Simulation summary

optB86b-vdW predicts that a bilayer of ZrSSe (S-Zr-Se from the bottom) in AbC CbA stacking (sites lettered from the bottom, anions in capitals) (remark: not checked against measurements) has a potential step (top vacuum minus bottom vacuum) of -116.7 mV.